{"formula": "In2Ga3P5", "sg": "R3m", "case": "(11-20) surface, 4.0 Å film", "experiment": "Ga0.6In0.4P (alloy, F-43m): band gap 1.85 eV (approximate, 30-35 nm film made by In ion implantation into GaP(111) and annealing)", "xc": "PBEsol", "calculated band-gap energy [eV]": 1.75}
{"formula": "wurtzite CdS", "case": "(11-20) slab, 10.3 Å film", "experiment": "CdS (P63mc): ionisation energy 7.21 eV", "xc": "PBE", "ionisation energy [eV]": 6.05}